* Zn solute at the Σ7(321)[$\bar{1}$11] STGB of fcc Rh, substituting for Rh 0.5 Å from the boundary plane, one solute atom per 0.81 nm²: DFT (r2SCAN) (remark: this method missed its lab check) segregation energy ΔE$_{seg}$ from a bulk Rh substitutional site (negative if bound) -0.14 eV